DFT results

r2SCAN+rVV10 run on Mo (110)/Co-terminated CoSi (111) (FeSi type) finished: work of separation = 4.48 J/m², work of adhesion (at most twice the metal's surface energy) = 4.48 J/m², contact angle = 71 degrees, spacing = 1.72 Å
r2SCAN+rVV10 run on trigonal Ti3O (10-10)/tetragonal Nb3Si2 (110) stack finished: work of separation = 4.05 J/m², shortest distance across = 2.15 Å, contact potential = -1.26 eV
r2SCAN+rVV10 run on cubic Cu3Au (100)/cubic YP (100) stack finished: work of separation = 2.12 J/m², shortest distance across = 2.38 Å, contact potential = 0.62 eV
r2SCAN+rVV10 run on δ-NbN (100)/CrB-type NiB (010) stack finished: work of separation = 2.08 J/m², shortest distance across = 2.03 Å, contact potential = -1.94 eV
r2SCAN+rVV10 run on monoclinic GeS2 (001)/rhombohedral NaYS2 (0001) stack finished: work of separation = 0.30 J/m², shortest distance across = 2.75 Å, interface dipole = 0.91 eV
r2SCAN+rVV10 run on monoclinic MgV2O6 (001)/cubic SiGe (110) stack finished: work of separation = 0.74 J/m², shortest distance across = 1.72 Å, interface dipole = -0.28 eV
r2SCAN+rVV10 run on rock-salt NdS (100)/rhombohedral MoS2 (0001) stack (remark: this method failed a lab check: work of separation) finished: work of separation = 0.74 J/m²
r2SCAN+rVV10 run on orthorhombic HfSi (210)/monoclinic Ta2Te3 (20-1) stack finished: work of separation = 0.72 J/m², shortest distance across = 2.87 Å, contact potential = -0.60 eV
r2SCAN+rVV10 run on monoclinic Lu2WO6 (001)/rhombohedral SbI3 (01-12) stack finished: work of separation = 0.75 J/m², shortest distance across = 2.01 Å, interface dipole = -0.82 eV
r2SCAN+rVV10 run on Fm-3m Al(111) on P63/mmc Ta2GaC(0001) finished: work of separation = 3.97 J/m², shortest distance across = 2.65 Å, contact potential = -1.00 eV
r2SCAN+rVV10 run on RuAl (110)/Li2O (111) (antifluorite type) (remark: this method failed a lab check: a work of adhesion's change between two substrates) finished: work of separation = 0.78 J/m², work of adhesion (at most twice the metal's surface energy) = 0.78 J/m², contact angle = 135 degrees
r2SCAN+rVV10 run on In (101)/Y2SiO5 (001) (X2 oxyorthosilicate type) (remark: this method failed a lab check: a work of adhesion's change between two substrates) finished: work of separation = 0.77 J/m², work of adhesion (at most twice the metal's surface energy) = 0.77 J/m², contact angle = 60 degrees